{"formula": "Hg3PtO2Br2", "sg": "C2/c", "xc": "r2SCAN+D4", "volume [Å³/atom]": 20}
{"formula": "Ni2CuGa", "sg": "No. 139", "case": "no spin", "xc": "r²SCAN", "volume [Å³/atom]": 11}
{"formula": "RbAuTe", "sg": "No. 51", "xc": "r2SCAN+rVV10", "formation energy [eV/atom]": -0.7}
{"formula": "Cr2Ir3", "sg": "No. 164", "xc": "r²SCAN", "shear modulus [GPa]": 156, "Young's modulus [GPa]": 391}